At the r²SCAN ΔSCF on r²SCAN+rVV10 geometries level, a Si atom (in C3H9Si; bonded to 3 C, and to O of the surface) of reacted SiHMe3 (split into C3H9Si (on O) and H (on Zn)) on hydroxylated wurtzite ZnO(0001) (5.6 bridging OH/nm²) (adsorbed at an areal density of 0.92/nm²) (remark: not checked against measurements; the slab has an unscreened polarization field; other products may be lower) shows a core-level Si 2p3/2 binding-energy shift (relative to Si bonded to H and 3 C in gaseous SiHMe3) of -2.51 eV, an initial-state part of the Si 2p3/2 shift (relative to Si bonded to H and 3 C in gaseous SiHMe3) of -1.44 eV and a final-state (screening) part of the Si 2p3/2 shift (relative to Si bonded to H and 3 C in gaseous SiHMe3) of -1.07 eV.
At the HSE06 ΔSCF on r²SCAN+rVV10 geometries level, a Si atom (bonded to 3 H and N, and to O of the surface) of intact adsorbed SiH3(NMe2) on clean MgO(100) (adsorbed at an areal density of 0.71/nm²) (remark: not checked against measurements) shows a core-level Si 2p3/2 binding-energy shift (relative to Si bonded to 3 H and N in gaseous SiH3(NMe2)) of -1.35 eV.
At the RPBE ΔSCF on r²SCAN+rVV10 geometries level, a Si atom (in a molecule with no bond to the surface; bonded to 3 H and N) of intact adsorbed SiH3(NiPr2) on clean Ir(111) (adsorbed at an areal density of 0.98/nm²) (remark: not checked against measurements; at best metastable, as a reacted form is lower; the hole is probably overscreened in this small cell) shows a ΔBE(Si 2p3/2) vs. Si bonded to 3 H and N in SiH3(NiPr2)(g) (adsorbate-free surface work function added) of -0.37 eV.
At the PBEsol ΔSCF on r²SCAN+rVV10 geometries level, a Si atom (in Cl5Si2; bonded to 3 Cl and Si) of the adsorbed product of the step O-H* + Si2Cl6 → O-Si(SiCl3)Cl2* + HCl (SiCl3 = trichlorosilyl) on hydroxylated (001) surface of monoclinic HfO2 with 7.6 bridging OH groups per nm² (adsorbed at an areal density of 0.95/nm²) (remark: not checked against measurements; the product may have lower forms) shows a Si 2p3/2 core-level shift (CLS) from the line of Si with bonds to 3 Cl and to Si in gas-phase Si2Cl6 of -2.07 eV.
According to HSE06 ΔSCF on r²SCAN+rVV10 geometries, a Si atom (bonded to 3 C and N) of intact adsorbed SiMe3(NMe2) on Si0.5Ge0.5(100)-p(2×2) (clean, asymmetric-dimer model) (adsorbed at an areal density of 0.82/nm²) (remark: not checked against measurements; one random arrangement of the alloy) has a Si 2p3/2 BE shift relative to gas-phase TMSDMA (Si bonded to N and 3 C) of 0.72 eV.
According to PBEsol ΔSCF on r²SCAN+rVV10 geometries, a Si atom (in Cl2HSi; bonded to H and 2 Cl, and to O of the surface) of reacted SiHCl3 (split into Cl2HSi (on Ga and O) and Cl (on Ga)) on clean β-Ga2O3(010) slab (adsorbed at an areal density of 0.73/nm²) (remark: not checked against measurements; the surface is metastable, as it has a lower form; other products may be lower) has a Si 2p3/2 XPS peak shift on the binding-energy scale (zero at Si bonded to H and 3 Cl in gas-phase SiHCl3) of -0.48 eV.
According to PBEsol ΔSCF on r²SCAN+rVV10 geometries, a Si atom (in Cl3Si; bonded to 3 Cl, and to Si of the surface) of reacted SiCl4 (split into Cl3Si (on Si) and Cl (on Si)) on clean Si(111)-(2×2) adatom–rest-atom surface (adsorbed at an areal density of 0.65/nm²) (remark: not checked against measurements; the real surface's full reconstruction is left out; other products may be lower) has a Si 2p3/2 binding energy shift relative to Si bonded to 4 Cl in gas-phase SiCl4 of -2.87 eV.
At the PBEsol ΔSCF on r²SCAN+rVV10 geometries level, a Si atom (bonded to H and N, and to 3 Ru of the surface) of intact adsorbed SiH3(NMe2) on Ru(0001) slab with H adatoms in threefold fcc sites at full monolayer coverage (adsorbed at an areal density of 0.99/nm²) (remark: not checked against measurements) shows a core-level Si 2p3/2 binding-energy shift (relative to Si bonded to 3 H and N in gaseous SiH3(NMe2), after adding the adsorbate-free surface's work function) of -1.19 eV.
At the PBEsol ΔSCF on r²SCAN+rVV10 geometries level, a Si atom (in C4H12NSi; bonded to 2 H and N, and to Ge of the surface) of the adsorbed product of the step SiH2(NEt2)2 → SiH2(NEt2)* + NEt2* on bare (100)-oriented germanium surface with asymmetric dimers in a primitive (2×2) pattern (adsorbed at an areal density of 0.78/nm²) (remark: not checked against measurements; the product may have lower forms) shows a ΔE_B(Si 2p3/2) referenced to Si bonded to 2 H and 2 N in gas-phase SiH2(NEt2)2 of -1.14 eV.
At the PBEsol ΔSCF on r²SCAN+rVV10 geometries level, a Si atom (in SiH2; bonded to 2 H, and to N and Si of the surface) of reacted Si2H6 (split into SiH2 (on N and Si), H (on Si) and SiH3 (on N and Si)) on bare β-Si3N4(0001) (coverage 0.67 per nm²) (remark: not checked against measurements; the surface is metastable, as it has a lower form; other products may be lower) shows a Si 2p3/2 core-level shift (CLS) from the line of Si with bonds to 3 H and to Si in gas-phase Si2H6 of -0.38 eV.
According to PBEsol ΔSCF on r²SCAN+rVV10 geometries, a Si atom (in a molecule with no bond to the surface; bonded to H, 2 O and C) of intact adsorbed SiHMe(OEt)2 on α-cristobalite SiO2(101) with 4.9 single silanols per nm² (coverage 0.61 per nm²) (remark: not checked against measurements) has a core-level Si 2p3/2 binding-energy shift (relative to Si bonded to H, 2 O and C in gaseous SiHMe(OEt)2) of 0.55 eV.